{"formula": "CdHgZn4S6", "sg": "No. 156", "xc": "DFT (PBEsol)", "elastic modulus C33 [GPa]": 137.4, "elastic modulus C44 [GPa]": 21.54, "ν_VRH": 0.336, "speed of sound (longitudinal, polycrystalline) [km/s]": 4.558, "shear sound speed (polycrystalline) [km/s]": 2.263, "Debye temperature derived from elastic moduli [K]": 273.5}
{"formula": "Sb2S2Se", "sg": "R-3m", "xc": "r²SCAN+D3(BJ)", "elastic modulus C33 [GPa]": 38.33, "elastic modulus C44 [GPa]": 19.23, "ν_VRH": 0.246}
{"formula": "Ba2SbBr", "sg": "No. 166", "xc": "PBEsol+D3(BJ)", "elastic modulus C33 [GPa]": 24.61, "elastic modulus C44 [GPa]": 28.48, "ν_VRH": 0.276, "speed of sound (longitudinal, polycrystalline) [km/s]": 3.052, "shear sound speed (polycrystalline) [km/s]": 1.698, "Debye temperature derived from elastic moduli [K]": 168.0}
{"formula": "TiWMn4", "sg": "P-3m1", "xc": "DFT (PBEsol)", "elastic modulus C33 [GPa]": 441.7, "elastic modulus C44 [GPa]": 92.19, "ν_VRH": 0.344, "speed of sound (longitudinal, polycrystalline) [km/s]": 6.297, "shear sound speed (polycrystalline) [km/s]": 3.068, "Debye temperature derived from elastic moduli [K]": 447.2}